First-principles data

crystal, space group, system, theory, result
Na2GeBr2Cl2, Cmmm, +3% uniaxial strain along [010], PET-OMat-S (machine-learned potential), "energy difference ΔE with respect to the unstrained lattice 2.011 meV atom⁻¹; uniaxial stress (+ tensile, − compressive) 0.759 GPa"
In2Ga2SSe3, Pm, -1% biaxial strain in the (001) plane, PET-OMat-S+D3(BJ) (machine-learned potential), "energy difference ΔE with respect to the unstrained lattice 1.501 meV atom⁻¹; average in-plane normal stress (+ tensile, − compressive) -0.952 GPa"
SnAlTe₃, P3̄1m, biaxially strained by -2% in the (0001) plane, rVV10, "energy difference ΔE with respect to the unstrained lattice 8.343 meV atom⁻¹; average in-plane normal stress (+ tensile, − compressive) -2.084 GPa"
TaNb5As2P4, Imm2, -3% biaxial strain in the (001) plane, PET-OMAD-S (machine-learned potential), "energy difference ΔE with respect to the unstrained lattice 28.50 meV atom⁻¹; average in-plane normal stress (+ tensile, − compressive) -9.622 GPa"
wurtzite zinc(II) oxide, -, applied [0001]–[112̄0] shear of +4.5%, r2SCAN, energy difference ΔE with respect to the unstrained lattice 2.901 meV atom⁻¹; stress in shear 1.712 GPa
HgZn₂Se₂Te, Cm, applied [100]–[010] shear of +2.25%, PBEsol, energy difference ΔE with respect to the unstrained lattice 0.802 meV atom⁻¹; stress in shear 0.465 GPa
Li₂H₆PtO₆, P3̄, biaxially strained by -0.75% in the (0001) plane, rVV10, "energy difference ΔE with respect to the unstrained lattice 0.310 meV atom⁻¹; average in-plane normal stress (+ tensile, − compressive) -0.893 GPa"
Zn₃S₂Te, I4̄m2, "uniaxial strain ∥ [001]: -1.5%, transverse dimensions constant", r2SCAN, "energy difference ΔE with respect to the unstrained lattice 1.520 meV atom⁻¹; uniaxial stress (+ tensile, − compressive) -1.278 GPa"
ordered Ga₀.₂₅Al₀.₇₅N, C2/m, biaxially strained by -0.5% in the (001) plane, PBEsol, "energy difference ΔE with respect to the unstrained lattice 0.834 meV atom⁻¹; average in-plane normal stress (+ tensile, − compressive) -2.783 GPa"
Ga3AlP4, P-4m2, +0.75% biaxial strain in the (001) plane, LAK, "energy difference ΔE with respect to the unstrained lattice 1.271 meV atom⁻¹; average in-plane normal stress (+ tensile, − compressive) 1.168 GPa"
8H-zinc sulphide, P6₃mc, biaxially strained by +0.8% in the (112̄0) plane, r2SCAN, "energy difference ΔE with respect to the unstrained lattice 1.105 meV atom⁻¹; average in-plane normal stress (+ tensile, − compressive) 1.129 GPa"
K3In2Br5, I4/mmm, +1.12% shear strain between [110] and [001], r2SCAN+SOC, energy difference ΔE with respect to the unstrained lattice 0.050 meV atom⁻¹; stress in shear 0.039 GPa